According to r2SCAN + a Boltzmann size-effect model, AlNi2Lu2 (No. 71) ((101) single crystal, in-plane transport perpendicular to [11-1], fully diffuse surface scattering (p = 0)) (remark: not checked against measurements; its bulk resistivity comes from a calculation that missed its lab check) has a resistivity at 295 K for a film thickness of 5 nm of 71.3 uOhm cm, a resistivity at 295 K for a film thickness of 10 nm of 55.1 uOhm cm and a resistivity at 295 K for a film thickness of 20 nm of 46.4 uOhm cm. At the r2SCAN on r2SCAN+rVV10 geometries level, an N atom (in C2H6N; bonded to 2 C, and to Ti of the surface) of the adsorbed product of the step SiH(NMe2)3 → SiH(NMe2)2* + NMe2* on bare TiN(100) (coverage 0.86 per nm²) (remark: the program warned about the relaxation's electronic state; the product may have lower forms) shows a Bader charge on N in the ground state of -1.23 e, a Bader atomic charge q(N) in the core-hole final state, hole charge counted of -1.19 e and a change in adsorbate Bader electron population from the ground state to the core-hole state (overestimates electron transfer) of 0.56. At the HSE06 level, the Si_Zr–Ca_Zr complex in monoclinic ZrO2 (No. 14) (charge -1, spin 1/2, about C1 symmetry, nucleus: Zr with 7 O at 2.07 to 2.26 Å, 2.26 Å from the atom with the most spin) (remark: this charge is never the stable one; the isotropic part is numerically unsure by about 3 MHz; the isotropic part lacks core polarization) shows a zirconium-91 principal hyperfine coupling (smallest in magnitude) of 11.2 MHz, an intermediate-magnitude principal value of the ⁹¹Zr hyperfine tensor of 12.1 MHz and an A(⁹¹Zr) principal value (largest in magnitude) of 13.0 MHz. According to HSE06, the Y_Hf–Al_Zr complex in ordered Hf0.5Zr0.5O2 (No. 7) (ordered alloy, lowest-energy configuration for each charge state) (remark: its two charges lie on unlike sites or axes; it may have changed its form; not checked against measurements) has an ε(0/-2) − E_VBM at -2% biaxial (001) strain of 1.446 eV and a CTL (0/-2) referenced to the valence band edge at -1% strain, uniaxial loading along [100] of 1.490 eV. At the PBE0-D3(BJ)//ωB97X-D3(BJ) level, the gas-phase protolysis WH2Cp2 + CH3CH(CH3)OH → WH(CH3CH(CH3)O)Cp2 + H2 (remark: the same calculation in ωB97M-V missed its lab check on activation energies) shows a Δ‡H at 298 K (singlet PES, referenced to separated reactants) of 222.7 kJ mol⁻¹. According to ωB97M-V/C-PCM//B3LYP-D4, the aqueous Zr(OH)3-OZr(OH)3 + HF2⁻ reaction (Zr–O cleavage, ZrO2 cluster model) (with 1 additional explicit H₂O, etchant 1 mol/L, path beginning with the incoming ligand binding to the metal) (remark: this method missed its lab check; in ωB97M-V/SMD it lies below a neighboring minimum, so is no barrier from that side; includes the metal's uptake of water; the metal may hold too few waters; with so few waters the separated reactants lie too high, so the etchant seems too reactive; forms with a further bridge, which can be much lower, were left out) has a relative Gibbs energy of TS4 (Zr-O bond breaking, 25 °C, separated reactants set to zero) of -100.2 kJ mol⁻¹. At the DD-r2SCAN level, the Sn_In–Mg_In complex in bixbyite In2O3 (No. 206) (energetically preferred configuration in each charge state) (remark: not checked against measurements) shows an algebraically smallest eigenvalue of Pij, the elastic dipole tensor, in the 0 charge state (positive if the crystal expands) of -8.7 eV, a median of the three elastic dipole tensor eigenvalues for the defect with charge 0 (positive when the crystal tends to expand) of -7.7 eV and a maximum eigenvalue of the elastic dipole tensor Pij for q = 0 (positive = expansive) of -6.0 eV. At the rev-vdW-DF2 level, Zr in place of one Cu atom 1.2 Å below the Cu(110) surface shows a Zr height above the topmost atoms of the clean surface of -0.85 Å, a Zr offset from the lattice site of 0.31 Å, a nearest Zr–Cu separation of 2.60 Å, a QTAIM charge of Zr of 1.36 e and a maximum host-atom displacement of 0.32 Å. According to rev-vdW-DF2, Si-terminated ZrSi2(021) with one Zr atom 4.3 Å below the surface replaced by Pd (cell axes ordered c < a < b) has a Pd height above the topmost atoms of the clean surface of -4.81 Å, a Pd offset from the lattice site of 0.68 Å, a nearest Pd–Si separation of 2.42 Å, a QTAIM charge of Pd of -0.67 e and a maximum host-atom displacement of 0.18 Å. According to r2SCAN on r2SCAN+rVV10 geometries, a surface W atom (bonded to 10 W, and to N of the adsorbate; 0.1 Å above the adsorbate-free surface's top heavy atom; one of 3 alike) beside intact adsorbed benzotriazole on clean W(110) surface (surface coverage 0.88 nm⁻²) has a Bader charge on W in the ground state of 0.25 e, a Bader atomic charge q(W) in the core-hole final state, hole charge counted of -0.32 e and a highest minus lowest initial-state W 4f7/2 core-level shift (CLS) among like atoms of 0.08 eV. At the r2SCAN+rVV10 level, the etch step *RuO + *O → RuO2(g) (the Ru is an adatom, and takes O from the terrace) on Ru(10-10) with 9.8 O/nm² on the terrace (0.92 nm² supercell) (remark: not checked against measurements; another form of the site takes a further ligand with no barrier; r2SCAN+rVV10's magnetism here may be an artefact) shows an energy change of the surface reaction up to the adsorbed products, without desorption of 0.01 eV and an E_rxn to the adsorbed product (lowest-energy configuration found) of -1.44 eV. According to PBEsol, a lone Cu adatom on 3% biaxially compressed Al(111) (remark: the same calculation in r2SCAN+rVV10 missed its lab check on metal adatoms) has a ΔE_ads from the free atom (negative = exothermic) of -2.992 eV. According to HSE06, the point defect Ar_i in GaSb (remark: a lower state may be missing; this method missed its lab check) has an only stable charge state of 0.00 e. According to r2SCAN, the point defect Er_Al in ordered Ga0.125Al0.875N (No. 8) (ordered alloy, Wyckoff position 2a, coordinated by 4 N at an average distance of 1.90 Å) has a Q_Bader(Er), q = 0 of 1.89 e. At the r2SCAN with HSE06 band edges level, the point defect C_Mg in rutile MgF2 (No. 136) (remark: an unsure finite-size correction; the host's gap may be too narrow) shows a transition level ε(-/2-) measured from the VBM of 7.00 eV and a transition level ε(-/2-) measured down from the CBM of 2.47 eV. According to RPBE, the P_Se–Mo_W complex in 2H-WSe2 (No. 194) (2H polytype, at the measured lattice, charge -1, Cs symmetry, local vibrational mode: the 3rd highest of 4) has a wave number within the harmonic approximation of 330 cm⁻¹.